Task: estimate the r2SCAN with HSE06 band edges result for a C dopant on an O site (C_{O}) in CaTe2O5 (P21/c) (Wyck. 4e, frac. coords [0.48, 0.61, 0.09]) (remark: further charges may be stable).
Answer: N_unpaired (q = +4) 0.00, N_unpaired (q = +2) 0.00, N_unpaired (q = +1) 1, N_unpaired (q = 0) 0.00, N_unpaired (q = -1) 1 and N_unpaired (q = -2) 0.00

Q: What does r2SCAN+rVV10 give for the (001) surface of anorpiment (As2S3) (P-1) (ending in S over As, S, As, S and S)?
A: The work of cleavage is 19.0 meV/Å² and the directionally averaged tensile surface stress is -0.1 N/m.

Q: What does r²SCAN give for the (001) surface of T′-La2PdO4 (I4/mmm) (ending in half a plane of PdO2 over La)?
A: The surface formation energy is 1.3 J/m².

Task: estimate the r²SCAN result for the In–Nb complex (In_{Sn}–Nb_{Sn}) in rutile SnO2.
Answer: lowest total energy found for defects 4.76 Å apart minus that of the nearest pair in the 0 charge state 0.40 eV

Q: What does r2SCAN with HSE06 band edges give for a Be dopant on a B site (Be_{B}) in Cu2InBSe4 (I-4)?
A: The N_unpaired (q = 0) is 1 and the N_unpaired (q = -1) is 0.00.

Task: estimate the r2SCAN with HSE06 band edges result for the Ti vacancy (V_{Ti}) in ScTiSbO6 (P-31c).
Answer: N_unpaired (q = +4) 0.00, N_unpaired (q = +2) 0.00, N_unpaired (q = +1) 1, N_unpaired (q = -1) 1, N_unpaired (q = -2) 0.00 and N_unpaired (q = -4) 0.00

Q: What does r2SCAN with HSE06 band edges give for a vanadium dopant on a Mg site in CuMg2AlSe4 (copper magnesium aluminum selenide) (I-42m) (growth conditions most conducive to defect formation) (remark: further charges may be stable)?
A: The E_form (EF at midgap) is 1.12 eV.

Q: What does r²SCAN give for spinel Cu2GeO4 (112) (I41/amd) (half a layer of O termination above half a layer of Cu, half a layer of O and O, from the bulk band edges)?
A: The CBM depth below vacuum is 5.3 eV.

Q: What does r²SCAN give for the neutral F vacancy (V_{F}) in BaHfF6 (barium hafnium fluoride) (Cmme) (8m, x = 0, y = 0.07, z = 0.16, fluorine-rich environment)?
A: The formation energy before geometry optimization is 6.51 eV and the change in total magnetic moment is 1 μ_B.

Task: estimate the r2SCAN with HSE06 band edges result for Ag vacancy in AgCuGeSe3 (Cc).
Answer: trap level Et − Ev (0/-1) 0.16 eV and trap depth Ec − Et (0/-1) 0.29 eV

Task: estimate the HSE06 result for the Mg–Zr complex (Mg_{Si}–Zr_{Si}) in α-quartz SiO2 (remark: Mg_Si–Zr_Si(0) has rearranged away from the named sites; the host may rearrange around Mg_Si–Zr_Si(0)).
Answer: trap level Et − Ev (0/-2) 3.61 eV and trap depth Ec − Et (0/-2) 4.17 eV

Task: estimate the HSE06 result for the Al–C complex (Al_{Zr}–C_{O}) in monoclinic ZrO2.
Answer: trap level Et − Ev (+3/+2) 3.13 eV, trap depth Ec − Et (+3/+2) 2.08 eV, trap level Et − Ev (+2/+1) 3.29 eV, trap depth Ec − Et (+2/+1) 1.92 eV, trap level Et − Ev (+1/-3) 3.61 eV and trap depth Ec − Et (+1/-3) 1.60 eV

Q: What does r²SCAN give for the (110) surface of Ti8C4O3 (C2/m) (ending in half a plane of Ti over C2O, 4 Ti and C2O2 and, on the other side, ending in half a plane of Ti over C2O2, 4 Ti and C2O)?
A: The mean surface excess energy per unit area is 3.20 J/m² and the mean tensile surface stress averaged over in-plane directions is 0.8 N/m.

Q: What does r2SCAN+U give for the (01-1) surface of Hf2MoO6 (hafnium molybdenum oxide) (P-1) (O termination above O and Hf2MoO2)?
A: The site-projected magnetic moment of the outermost Mo atoms is 1.10 μ_B.

Task: estimate the r²SCAN result for the Si–H complex (Si_{Ge}–H_{i}) in alpha-quartz GeO2 (P3121).
Answer: metastable trap level Et − Ev (+1/0) 4.15 eV

Task: estimate the r2SCAN with HSE06 band edges result for a Be dopant on a Ti site (Be_{Ti}) in anatase TiO2 (remark: further charges may be stable).
Answer: zero-phonon line for electron capture in charge state +1 2.08 eV, structural relaxation energy after a defect of charge +1 captures an electron 1.22 eV, average phonon energy for electron capture in charge state +1 83 meV, configuration-coordinate crossing-point barrier for electron capture by the +1 charge state 0.15 eV, Eem (radiative e⁻ capture, initial charge +1) 0.86 eV and emission bandwidth at 300 K for electron capture by a center of charge +1 0.78 eV

Q: What does r2SCAN with HSE06 band edges give for a Cl dopant on an O site (Cl_{O}) in orthorhombic LaScO3 (Wyckoff 4c, x = 0.47, y = 0.25, z = 0.6, in the chemical potential limit that most favors the defect) (remark: further charges may be stable)?
A: The defect formation energy of the +1 charge state for EF at the valence band edge is -2.04 eV.

Task: estimate the r2SCAN+rVV10 with HSE06 band edges result for the In vacancy (V_{In}) in Ag2In2SeS3 (C2) (remark: further charges may be stable).
Answer: trap level Et − Ev (+2/+1) 0.05 eV and trap depth Ec − Et (+2/+1) 1.29 eV

Q: What does r2SCAN+rVV10 give for ordered Mg0.5Cd0.5Te (001) (I-42d) (Cd (out of MgCd) termination above 2 Te, from the bulk band edges)?
A: The CBM depth below vacuum is 3.6 eV.

Q: What does r2SCAN+U+rVV10 give for Ni2CoCl6 (nickel cobalt chloride) (C2/m)?
A: The energy of exfoliation is 13.9 meV/Å², the layer exfoliation energy (ΔE_exf) is 49 meV per atom, the ionization potential of the 2D sheet is 7.70 eV and the depth of the monolayer conduction band minimum below the vacuum level is 4.57 eV.

Q: What does HSE06 give for Si on Hf's site next to a vacancy of O in monoclinic HfO2 (P21/c) (remark: shallow levels aren't counted)?
A: The highest stable q is 2 e.

Task: estimate the HSE06 result for the (110) surface of MgTe (magnesium telluride) (P42/mnm) (half a layer of Mg2Te2 termination above Mg, from the bulk band edges).
Answer: CBM depth below vacuum 3.4 eV

Task: estimate the r2SCAN with HSE06 band edges result for Cr on Be's site in chalcopyrite BeSiAs2 (I-42d).
Answer: N_unpaired (q = +1) 3, N_unpaired (q = 0) 4 and N_unpaired (q = -1) 5

Q: What does r²SCAN give for the (100) surface of Pt5P2 (platinum phosphide) (C2/c) (P termination above Pt)?
A: The perpendicular relaxation of the outermost phosphorus atoms away from the slab's central plane is -0.06 Å.

Q: What does r²SCAN give for migration of the Sb_{Si}–V_{Si} pair in 3C-SiC (neutral, unpaired electrons: 1) (remark: this method missed its lab check)?
A: The Em (3D) is 4.64 eV.

Q: What does r²SCAN give for the (100) surface of ZrFe4P2 (zirconium iron phosphide) (P42/mnm) (P termination above Fe)?
A: The work function φ is 4.5 eV.

Task: estimate the r2SCAN with HSE06 band edges result for a F dopant on an O site (F_{O}) in Sr9Cu2Zn4O14 (strontium copper zinc oxide) (C2/m) (Wyckoff position 4i (0.08, 0, 0.59), at the chemical potential limit that most favours the defect).
Answer: defect formation energy of the +1 charge state for EF at the valence band edge -0.82 eV and defect formation energy of the -1 charge state for EF at the valence band edge 5.48 eV

Q: What does r2SCAN+U give for CaTi2O4-type MgCr2O4 (130) (O termination above Mg, from the bulk band edges)?
A: The CBM depth below vacuum is 1.8 eV.

Q: What does r2SCAN+rVV10 give for rock-salt LaSb (110) (half a layer of LaSb termination above LaSb)?
A: The directionally averaged tensile surface stress is 0.5 N/m.

Task: estimate the r2SCAN+rVV10 result for the (010) surface of BeBr2 (beryllium bromide) (Ibam) (Br termination above Be, from the bulk band edges).
Answer: IP 7.3 eV

Q: What does r2SCAN with HSE06 band edges give for Li on Be's site in LiBeN (P21/c)?
A: The zero-phonon line for electron capture in charge state 0 is 2.64 eV, the structural relaxation energy after a defect of charge 0 captures an electron is 0.68 eV, the average phonon energy for electron capture in charge state 0 is 89 meV, the Huang–Rhys factor (lower bound) for electron capture in the 0 charge state is 7.6, the configuration-coordinate crossing-point barrier for electron capture by the 0 charge state is 1.42 eV and the Eem (radiative e⁻ capture, initial charge 0) is 1.96 eV.

Task: estimate the r²SCAN result for Nd3CuGeS7 (10-10) (P63) (S termination above S and Nd, from the bulk band edges) (remark: 4f levels left out).
Answer: IP 5.7 eV